r2SCAN gives Pb₃Sn₂ (space group #63) a bulk elastic modulus of 44 GPa.

r2SCAN gives FeZrTe (space group F-43m) a bulk elastic modulus of 147 GPa.

r²SCAN+rVV10 gives ZnGa2SnAs4 (space group I-42m) a bulk elastic modulus of 70 GPa.

r²SCAN+U gives MoO₂F (space group #87) a bulk elastic modulus of 55 GPa.

r2SCAN gives Sc₄Os₆AlSi (space group #164) a bulk elastic modulus of 205 GPa.

r²SCAN+D4 predicts that Ge₂SeS (space group #26) has a bulk elastic modulus of 27 GPa.

r2SCAN gives LiCuH₂ (space group #166) a bulk elastic modulus of 38 GPa.

r2SCAN gives MgSnO₂F₂ (space group #47) a bulk elastic modulus of 146 GPa.

PBEsol gives AgO (silver(I,III) oxide) (space group #15) a bulk elastic modulus of 75 GPa.

r2SCAN gives Gd₂Ta₂O₅N₂ (space group #98) a bulk elastic modulus of 188 GPa.

r2SCAN predicts that CaLu₄Hf₃N₈ (space group #166) has a bulk elastic modulus of 213 GPa.

r2SCAN gives LiCuSe (space group #216) a bulk elastic modulus of 61 GPa.

r²SCAN+rVV10 gives TlAgTe (space group #62) a bulk elastic modulus of 44 GPa.

PBEsol predicts that CaW₄C₄ (space group #87) has a bulk elastic modulus of 214 GPa.

r²SCAN+D4 predicts that Dy₂ScAlTeSe₅ (space group #8) has a bulk elastic modulus of 68 GPa.

r2SCAN predicts that LiBaIrF6 (space group P-31c) has a bulk elastic modulus of 54 GPa.

r2SCAN predicts that La3AgIn2S8 (space group I-42d) has a bulk elastic modulus of 55 GPa.

r2SCAN predicts that Pr₂Ni₂O₇ (space group #227) has a bulk elastic modulus of 186 GPa.

r²SCAN+rVV10 predicts that Sc₂ZnAl (space group #225) has a bulk elastic modulus of 84 GPa.

r²SCAN+U gives columbite-type magnesium metavanadate (space group #60) a bulk elastic modulus of 150 GPa.

r2SCAN gives TiVGeSi₃ (space group #151) a bulk elastic modulus of 159 GPa.

r2SCAN predicts that Ca₃N₂ (calcium nitride) (space group #61) has a bulk elastic modulus of 76 GPa.

r²SCAN+rVV10 predicts that ScBeAsS (space group P3m1) has a bulk elastic modulus of 89 GPa.

r²SCAN+rVV10 gives CaGe₅P₆Se₁₇S (space group #7) a bulk elastic modulus of 23 GPa.